Within PBEsol, HfTi3O8 [Cmmm] (+2% uniaxial strain along [100]) is found to have a hole mass (harmonic mean over directions) of 3.779 m_e.
Within PBEsol, Zn4SeTe3 [Pm] is found to have a volume of 26 Å³/atom.
rhombohedral sodium lithium tantalum oxide NaLiTa2O6 [R3, rhombohedral] was studied in PBE, where its bulk modulus equals 107 GPa.
In experiments on H2O (ice, P63/mmc), the optical gap is 7.4 eV (ultraviolet absorption edge). Within LDA, H2O [C2221] is found to have a calculated smallest direct gap of 9.809 eV.